| formula | symmetry | case | functional | remark | top optical phonon [cm⁻¹] |
|---|---|---|---|---|---|
| Hf3Te2 | I4/mmm | +1.5% biaxial strain in the (001) plane | vdW-DF-C09 | without LO-TO splitting | 175 |